Calculated properties

formula, space group, system, method, result
monoclinic Nb1 Se4 Sn1, C2/m, -, rev-vdW-DF2, mean density of states in a window of roughly ±0.2 eV centred on E_F 0.483 states/eV per atom
Pd8Ga6SnGe, R3, +1% biaxial strain in the (0001) plane, r2SCAN, mean density of states in a window of roughly ±0.4 eV centred on E_F 0.206 states/eV per atom; strain energy 1.981 meV per atom; average in-plane stress (tensile positive) 2.035 GPa
rhombohedral ordered In0.75Ga0.25As, R-3m, -, r2SCAN, density 6.739 g/cm3; ⟨d_NN⟩ 2.780 Å; length of lattice vector a 3.959 Å; c-axis length 38.87 Å; average nearest-neighbor distance at the 6-coordinate As site 2.803 Å
MgMnBr6, P312, -, WC, net spin moment 0.38 μB per atom